AuClTe₂ [Cmcm], under uniaxial strain of +1% in the [100] direction, other dimensions fixed; GGA-PBE; strain-induced change in total energy: 0.822 meV per atom; longitudinal stress in uniaxial tension (+) or compression (−): 0.961 GPa
2H-zinc selenide, ε_biax = +0.75% in the (0001) plane; rSCAN; strain-induced change in total energy: 0.822 meV per atom; direction-averaged in-plane stress σ_ip (positive for tension): 1.014 GPa